Calculated properties

| formula | case | method | remark | minimum interatomic distance between H of the adsorbed molecule and O of the substrate surface [Å] | elevation of the precursor's Hf above the highest non-hydrogen atom of the undisturbed layer [Å] | net Bader charge of the adsorbed molecule [e] |
|---|---|---|---|---|---|---|
| amorphous SiO2 with 4.1×10¹⁴ OH/cm² | methoxo(methyl)bis(methylcyclopentadienyl)hafnium adsorbed on a full inhibitor layer of bis(dimethylamino)dimethylsilane (bound by SiMe2(NMe2)2 + H* → SiC4H12N* + C2H7N; 2.1 per nm²), less one molecule per cell,, A = 1.45 nm² per cell | r2SCAN+rVV10 | one patch of a glass that a learned potential made; the reference layer relaxed to a lower form; the slab has a lower form | 2.42 | 0.6 | 0.01 |